Computed values

- Mg2HgZnSe4 in I-42m: WC bulk modulus 54 GPa
- Nb₄Co₃PtGe₄ in No. 6: SevenNet-l3i5 (machine-learned potential) bulk modulus 195 GPa
- Fe₄Pt₂Pd₂GaSi₂Ge in No. 107: SevenNet-0 (machine-learned potential) bulk modulus 195 GPa
- ordered InP₀.₅As₀.₂₅Sb₀.₂₅ in No. 38: SevenNet-l3i5 (machine-learned potential) bulk modulus 46 GPa
- Pd₄Au in No. 71: EAM (force field) bulk modulus 184 GPa
- TiTaNi₂Si₄ in No. 25: MACE-MPA-0 (machine-learned potential) bulk modulus 165 GPa
- Hf₄InC₂As in No. 187: DFT (PBEsol) bulk modulus 154 GPa
- La₃YTe₄O₄ in No. 5: SevenNet-0 (machine-learned potential) bulk modulus 83 GPa
- YMnVSi₂ in No. 119: r2SCAN meta-GGA (remark: doubtful) bulk modulus 101 GPa
- Al₄NPAs₂ in No. 25: PET-OMAD-S (machine-learned potential) bulk modulus 88 GPa
- Hf3Mn3GaSb2 in P-62m: PET-OMat-S (machine-learned potential) bulk modulus 121 GPa
- PtAu15 in P-6m2: DFT (PBEsol) bulk modulus 178 GPa
- Co2CuAl3 in P4/mmm: MACE-MPA-0 (machine-learned potential) bulk modulus 167 GPa
- antiperovskite Ba3SnO in Pm-3m: r2SCAN meta-GGA bulk modulus 41 GPa
- Y5N in R-3m: PET-OMAD-S (machine-learned potential) bulk modulus 49 GPa
- V₂Fe₃S₄ in No. 8: MACE-MPA-0 (machine-learned potential) bulk modulus 53 GPa